First-principles data

Mg3SnSTe3 [Cm]
functional: optB86b-vdW
onset of the high-absorption region (α ≥ 10/μm): 1.582 eV
optical reflectance for 589 nm light: 39.10 %
real part of the complex refractive index at 589 nm: 3.823
k at 589 nm: 1.359
real part of the complex refractive index at 193 nm: 1.380
k at 193 nm: 2.418

Co₈WTa₃ [No. 156], neutral Co vacancy (site 3 of 4), 36-atom supercell
functional: hybrid DFT (HSE06)
density of electronic states g(E) within roughly 0.4 eV on either side of the Fermi level: 0.447 states/eV per atom
DOS spin polarization near E_F: 12.43 %
max. atomic spin moment m_s: 2.048 Bohr magnetons

NbRhNi [Amm2]
functional: optPBE-vdW
formation energy per atom: -0.4 eV atom⁻¹

Ni₂NbSi₂ [No. 139]
functional: v2-sregTM
density of electronic states g(E) within roughly 0.4 eV on either side of the Fermi level: 0.568 states/eV per atom

ordered WGe₀.₅Si₁.₅ [No. 11]
functional: DFT (r2SCAN)
formation energy per atom: -0.2 eV atom⁻¹

ZrGa2-type Al₂Ti, Mn incorporated on the Al sublattice (site 1 of 3), site fraction 1/24
functional: DFT (r2SCAN)
a: 3.920 Å
b: 12.06 Å
cell parameter along the c axis: 3.979 Å
mean dopant-site bond length (CN = 12): 2.778 Å
volume change per atom: -0.269 %

PdCo₂Ni [No. 156]
functional: DFT (r2SCAN)
net spin moment: 1.2 μB/atom

CuPt₃Y₂ [No. 194], Zr incorporated on the Y sublattice, site fraction 1/12
functional: DFT-PBEsol
density of electronic states g(E) within roughly 0.4 eV on either side of the Fermi level: 0.462 states/eV per atom

stannite Cu2HgGeS4 [I-42m], Nb substituting for Hg, 1 in 5
functional: hybrid DFT (HSE06)
remark: doubtful: it includes the strain energy of another functional's geometry
substitutional energy: 0.2 eV

GaAlZn₂Au₄La₂ [No. 21]
functional: MACE-MPA-0 (machine-learned potential)
shear modulus (VRH average): 14.24 GPa
Young's modulus E in the Hill approximation: 40.33 GPa
highest zone-center phonon frequency of the computed cell: 240.0 1/cm
excess enthalpy over a mechanical mixture of I4̄m2 LaAu₂ZnAl and I4̄m2 LaAu₂ZnGa: -0.880 meV per atom
polycrystalline Poisson's ratio ν (Hill average): 0.416
longitudinal acoustic velocity (polycrystalline average): 3.146 km/s

AlCoV₂ [No. 139], neutral vanadium vacancy (next to 5 Al, 4 Co and 5 V), 32-atom host supercell, chemical potentials taken from the elemental phases
functional: DFT-PBEsol
defect formation enthalpy ΔH_f: 3.0 eV

VRuO3 [P-1], (010) surface, 4.2 Å film
functional: DFT-PBEsol
E_surf: 1.0 J/m^2

Mo₂W₃Ta₃ [No. 2], neutral Mo on the Ta site (next to 2 Mo and 6 W), 32-atom supercell
functional: DFT (r2SCAN)
mean outward displacement of first-shell atoms from the defect site: -0.023 Å
max. displacement of host atoms: 0.029 Å

ordered ZnS₀.₇₅Te₀.₂₅ [No. 38], neutral interstitial Zn, 32-atom supercell
functional: hybrid DFT (HSE06)
calculated max. energy gap near E_F: 1.298 eV
calculated energy separation between the highest filled and lowest empty states: 1.298 eV

Zr₃S₂Se₄ [No. 12], nanosheet, 3 ML
functional: TM
EA: 5.2 eV

Al₅GaNi₆ [No. 65], (010) surface, 18.3 Å slab
functional: MACE-MPA-0 (machine-learned potential)
E_surf: 1.5 J/m^2